r2SCAN+rVV10 gives the reaction O-Ni(iPr-amd)* + H2O + H2O → O-Ni(OH)* + HiPr-amd + H2O (co-reactant's ligand exchange; following O-H* + Ni(iPr-amd)2 → O-Ni(iPr-amd)* + HiPr-amd; the grafted Ni is bonded to one O and one OH of the surface; iPr-amd = N,N'-diisopropylacetamidinato) on α-cristobalite SiO2(101) surface with a single-silanol density of 4.9 nm⁻² (surface cell area 1.63 nm²) (remark: the reference surface isn't in its lowest form; the reference surface relaxed to a lower form) a zero-point correction to the activation barrier (from the adsorbed state) of -0.20 eV, a zero-point correction to the transition-state energy (relative to the separated reactants) of 0.06 eV, a zero-point correction to the co-adsorption energy of both molecules before reaction of 0.26 eV and a zero-point correction to the reaction energy (from the separated reactants to the separated products) of 0.13 eV. r2SCAN+rVV10 predicts that the etch step (*Ge)GeH2F + H(g) → *Ge• + GeH3F(g) (H• breaking the last Ge-Ge back bond) on Ge(111), with one H on each top Ge atom (1.25 nm² cell) has a zero-point correction to the activation barrier (from the adsorbed state) of 0.03 eV, a zero-point correction to the transition-state energy (relative to the separated reactants) of 0.04 eV, a zero-point correction to the adsorption energy before reaction of 0.01 eV and a zero-point correction to the reaction energy (from the separated reactants to the separated products) of 0.19 eV.